isolated neutral Al–Kr atom pair, lowest electronic state found, relative to the separate atoms
functional: scalar-relativistic LDA
remark: not checked against measurements
interatomic potential energy U(r) at r = 1.1 Å: 67.12 eV
interatomic potential energy U(r) at r = 1.2 Å: 46.80 eV
interatomic potential energy U(r) at r = 1.3 Å: 32.37 eV
interatomic potential energy U(r) at r = 1.4 Å: 22.26 eV
interatomic potential energy U(r) at r = 1.5 Å: 15.28 eV
interatomic potential energy U(r) at r = 1.6 Å: 10.50 eV

ZnF2(110), reaction ZnBr* + F* + SiBr4(g) → ZnBr2* + SiFBr3(g) at a top Zn atom (originally bonded to 5 F), 1.65 nm² cell
functional: HSE06-D3(BJ)//r2SCAN+rVV10
remark: not checked against measurements
reaction energy of the ligand's uptake: -0.89 eV

an isolated pair of neutral Ba and Hf atoms, lowest electronic state found, classical scattering by the repulsive part of the potential, by centre-of-mass energy
functional: scalar-relativistic ωB97M-V
remark: not checked against measurements
diffusion cross section at 100 eV: 5.88 Å²
diffusion cross section at 300 eV: 3.75 Å²
diffusion cross section at 1000 eV: 2.13 Å²
diffusion cross section at 3000 eV: 1.20 Å²

Mg-doped, O-deficient tetragonal ZrO2 (P42/nmc) with Mg on 3.12% of cation sites and compensating vacancies on 1.56% of O sites, clamped to the polar phase's (111) plane at 0% biaxial strain, in its own lowest orientation, one quasi-random Zr31MgO63 cell
functional: LDA
remark: the same calculation in r2SCAN+rVV10 missed its lab check
energy relative to the polar orthorhombic Pca2_1 film: 0.3 meV per formula unit

amorphous Ga2O3, Ga atom (neighbours O at 1.87, 1.88, 2.09 and 2.10 Å; H at 1.62 Å; nearest metal Ga at 3.03 Å; 1.62 Å from the defect) at an O vacancy holding two H (charge 0; as two H on metals; the missing O was bonded to 3 Ga; nearest metals Ga at 1.8 Å, Ga at 1.8 Å, Ga at 2.5 Å, Ga at 3.1 Å and Ga at 3.5 Å)
functional: r2SCAN
remark: not checked against measurements; a learned potential made the glass; with the core hole its sign may differ
initial-state gallium 1s core-electron binding energy minus its mean value in the film without defects: 0.83 eV
change in the atom's initial-state Ga 1s binding energy on introducing the defect: 0.41 eV

electron-attachment-induced SiH3 loss from gas-phase Al(SiH3)Cl giving AlCl⁻
functional: r2SCAN-D4//ωB97X-D3(BJ)
remark: not checked against measurements
thermodynamic threshold energy at 0 K: 0.87 eV

amorphous SiO2 with 4.1 OH per nm², reaction O-H* + Ru(C6H6)(chd) → O-Ru(C6H6)(chd·H)* (Ru(C6H6)(chd) = (benzene)(1,3-cyclohexadiene)ruthenium) at a full inhibitor layer of (dimethylamino)trimethylsilane (bound by SiMe3(NMe2) + H* → SiC3H9* + C2H7N; 2.8 per nm²), 1.45 nm² cell
functional: HSE06-D3(BJ)//r2SCAN+rVV10
remark: not checked against measurements; a spectator ligand has slipped on or left its metal; one patch of a glass that a learned potential made; the slab has a lower form
energy of the transition state with respect to the separated reactants: 3.09 eV
activation barrier from the adsorbed state: 3.77 eV
change in transition-state energy due to the inhibitor (inhibited − uninhibited, most favorable site on each): 3.42 eV
energy change of reaction from isolated reactants to adsorbed products: 2.48 eV

β-Si3N4(0001) with 6.0 NH2/nm² and 6.0 NH/nm², band of the symmetric N-H stretch of NH2 bonded to Si (2 modes per cell) at the reacting site after the step N-H* + Hf(NEtMe)4 → N-Hf(NEtMe)3* + HNEtMe, 1.5 nm² cell
functional: PBEsol
remark: not checked against measurements; the product may have lower forms; rough, from few k-points
infrared intensity per cell, sum of the two in-plane polarizations: 200 km/mol

polar orthorhombic (Pca21) ZrO2 with Sc on 12.5% of the cation sites and compensating vacancies on 3.12% of the O sites, stress-free, one quasi-random Zr28Sc4O62 cell, uniform polarization reversal through the tetragonal structure
functional: PBEsol
remark: not checked against measurements; the polar phase is strongly distorted
polarization reversal barrier: 10.0 meV per formula unit
end-point energy difference of the switching path (final minus initial) at fixed dopant arrangement: 5.8 meV per formula unit
spontaneous polarization Ps (half the switched charge along c): 41.0 μC/cm2

the reaction CHCHCHC* → CCHCHC* + H* on Rh(111)
functional: rev-vdW-DF2
remark: this method missed its lab check
activation energy (Ea) relative to the adsorbed reactant state: 0.33 eV

SnCl3 + SiCl3 dissociation channel of the isolated Sn(SiCl3)Cl3 molecule
functional: ωB97M-V//ωB97X-D3(BJ)
remark: not checked against measurements
D_0: 2.63 eV

tetragonal HfSiO4 (space group I41/amd), lanthanum atom occupying a hafnium lattice site, in its lowest form at each charge
functional: HSE06
remark: the supercell may bias an open shell's anisotropy; not checked against measurements
change in defect formation energy at -1.5% volumetric strain under hydrostatic deformation, charge state 0: 404 meV
change in defect formation energy at +1.5% volumetric strain under hydrostatic deformation, charge state 0: -398 meV
formation enthalpy change of the defect in charge state 0 with -2% equibiaxial strain in the (001) plane: 666 meV
formation enthalpy change of the defect in charge state 0 with +2% equibiaxial strain in the (001) plane: -594 meV
strain-induced shift in formation energy for the lowest-energy defect orientation, uniaxial stress along [100], -1% strain, q = 0: 139 meV
strain-induced shift in formation energy for the lowest-energy defect orientation, uniaxial stress along [100], +1% strain, q = 0: -161 meV

monoclinic HfO2 (space group P21/c), interstitial B, in the growth that favours it most, with chemical potentials relative to the elements of -0.17 eV for B
functional: r2SCAN with HSE06 band edges
remark: a lower state may be missing; not checked against measurements
formation energy E_f of the defect with charge +3 for a Fermi level at the top of the valence band: -7.70 eV
formation energy E_f of the defect with charge +2 for a Fermi level at the top of the valence band: -3.28 eV
formation energy E_f of the defect with charge +1 for a Fermi level at the top of the valence band: -0.28 eV
formation energy E_f of the defect with charge 0 for a Fermi level at the top of the valence band: 4.53 eV
formation energy E_f of the defect with charge -1 for a Fermi level at the top of the valence band: 9.15 eV
formation energy (EF = Eg/2): 0.82 eV

the gas-phase ligand exchange TaF5 + BH3 → TaHF4 + BH2F
functional: ωB97X-D3(BJ)
first reactant's reacting Ta–F bond length: 1.85 Å
MBO(Ta–F) for the reacting bond in the first reactant: 1.07
first reactant's Hirshfeld charge on tantalum: 1.04 e
internuclear distance of the reacting B–H bond in the second reactant: 1.20 Å
B-H Mayer BO (reacting bond, reactant 2): 0.98
Hirshfeld charge at the B center of the second reactant: 0.18 e

bare Ru(0001), reaction SiH2Cl2 → SiH2Cl* + Cl* (dissociative adsorption), 1.01 nm² cell
functional: r2SCAN+rVV10
remark: other bonds change too
zero-point energy correction to the reaction energy from the separated reactants to the product: -0.14 eV

wurtzite GaN (space group P63mc), Ge on N's site, net spin 2 μB at charge +3 and 3 μB at charge +2
functional: HSE06
remark: one charge is never the lowest (negative U); the same atoms are lower as another defect; the spin is unsure; a lower electronic state was found; such values missed their lab check
Franck–Condon relaxation energy in charge state +3 after a vertical transition from charge state +2: 0.77 eV
Franck–Condon relaxation energy in charge state +2 after a vertical transition from charge state +3: 2.40 eV